Simulation summary

Ga6Se5S, sheet
functional: LDA
remark: doubtful
ionization potential: 5.92 eV